Compound & Case & Method & Remark & Eth (thermochemical, 0 K) [eV] \\
\hline
electron-impact cracking of AsH2I gas to AsH2⁺ + I + 2e⁻ & - & CCSD(T)//ωB97X-D3(BJ) & not checked against measurements & 11.32 \\
gas-phase dissociative ionization e⁻ + BMe2Et → BMeEt + CH3⁺ + 2 e⁻ & - & B2GP-PLYP-D3(BJ)//ωB97X-D3(BJ) & not checked against measurements & 14.07 \\
gas-phase dissociative electron attachment e⁻ + Al(OiPr)2 → Al(OiPr) + OiPr⁻ & - & CCSD(T)//ωB97X-D3(BJ) & not checked against measurements & 1.01 \\
the gas-phase dissociative ionization e⁻ + Si(allyl)(OMe)3 → Si(OMe)3 + allyl⁺ + 2 e⁻ & - & B2GP-PLYP-D3(BJ)//ωB97X-D3(BJ) & not checked against measurements & 11.38 \\
the gas-phase dissociative ionization e⁻ + AlHMeCl → AlMeCl + H⁺ + 2 e⁻ & - & B2GP-PLYP-D3(BJ)//ωB97X-D3(BJ) & not checked against measurements & 17.06 \\
gas-phase ion-pair formation e⁻ + In(CH2tBu)Cl2 → In(CH2tBu)Cl⁺ + Cl⁻ + e⁻ & - & PBE0-D3(BJ)//ωB97X-D3(BJ) & not checked against measurements & 6.89 \\
the gas-phase dissociative ionization e⁻ + TiCl4(PH3) → TiCl3(PH3) + Cl⁺ + 2 e⁻ & - & B2GP-PLYP-D3(BJ)//ωB97X-D3(BJ) & not checked against measurements & 16.37 \\
the gas-phase dissociative ionization e⁻ + Mg(OH) → Mg + OH⁺ + 2 e⁻ & - & B2GP-PLYP-D3(BJ)//ωB97X-D3(BJ) & not checked against measurements & 16.03 \\
F atom elimination from SiFI3 upon gas-phase electron capture to leave the SiI3⁻ anion & - & r2SCAN-D4//ωB97X-D3(BJ) & not checked against measurements & 2.93 \\
gas-phase dissociative ionization e⁻ + Mo(MeCp)(CO)(NO) → Mo(MeCp)(NO)⁺ + CO + 2 e⁻ & - & ωB97M-V//ωB97X-D3(BJ) & not checked against measurements; the double hybrid and the other functionals disagree; spin-contaminated & 8.20 \\
NH2⁻ + TaO(NH2) fragmentation channel in DEA to gaseous TaO(NH2)2 & - & ωB97M-V//ωB97X-D3(BJ) & not checked against measurements; spin-contaminated & 3.94 \\
gas-phase ion-pair dissociation e⁻ + SeO3 → SeO2⁺ + O⁻ + e⁻ & - & ωB97M-V//ωB97X-D3(BJ) & not checked against measurements; unsure, as CCSD(T) disagrees & 12.03 \\
reaction PdO(OH)(g) + e⁻ → PdO⁺(g) + OH⁻(g) + e⁻ & - & CCSD(T)//ωB97X-D3(BJ) & not checked against measurements & 9.88 \\
O⁺ fragment ion production via e⁻ + InOI → InI + O⁺ + 2e⁻ in the gas phase & - & B2GP-PLYP-D3(BJ)//ωB97X-D3(BJ) & not checked against measurements & 16.01 \\
gas-phase dissociative electron attachment e⁻ + HfBr(NMe2)2 → Hf(NMe2)2⁻ + Br & - & r2SCAN-D4//ωB97X-D3(BJ) & not checked against measurements & 4.70 \\
gas-phase dissociative electron attachment e⁻ + Ti(NMe2)(OH)2 → Ti(NMe2)(OH)⁻ + OH & - & B2GP-PLYP-D3(BJ)//ωB97X-D3(BJ) & not checked against measurements; spin-contaminated & 5.07 \\
the gas-phase dissociative ionization e⁻ + AlCl3(NCMe) → AlCl2(NCMe) + Cl⁺ + 2 e⁻ & NCMe: acetonitrile & B2GP-PLYP-D3(BJ)//ωB97X-D3(BJ) & not checked against measurements & 18.18 \\
gas-phase dissociative electron attachment e⁻ + InMePh → InMe⁻ + Ph & - & B2GP-PLYP-D3(BJ)//ωB97X-D3(BJ) & not checked against measurements & 1.47 \\
gas-phase dissociative ionization e⁻ + c-C6H12 → C6H11 (SMILES [CH]1CCCCC1) + H⁺ + 2 e⁻ & parent molecule: cyclohexane & ωB97M-V//ωB97X-D3(BJ) & - & 17.63 \\
electron-impact cracking of NiI(NH2) gas to Ni(NH2)⁺ + I + 2e⁻ & - & PBE0-D3(BJ)//ωB97X-D3(BJ) & not checked against measurements & 10.61 \\
gas-phase dissociative ionization e⁻ + Ru(allyl)2(cod) → Ru(allyl)(cod) + allyl⁺ + 2 e⁻ & cod: 1,5-cyclooctadiene & ωB97M-V//ωB97X-D3(BJ) & not checked against measurements & 10.47 \\
NH2⁻ + TaO(NH2)2 fragmentation channel in DEA to gaseous TaO(NH2)3 & - & B2GP-PLYP-D3(BJ)//ωB97X-D3(BJ) & not checked against measurements & 3.83 \\
gas-phase dissociative ionization e⁻ + GaCl(NEtMe) → GaCl⁺ + NEtMe + 2 e⁻ & - & r2SCAN-D4//ωB97X-D3(BJ) & not checked against measurements & 10.68 \\
O⁺ fragment ion production via e⁻ + HSO2 → S(O)H + O⁺ + 2e⁻ in the gas phase & - & CCSD(T)//ωB97X-D3(BJ) & not checked against measurements & 17.25 \\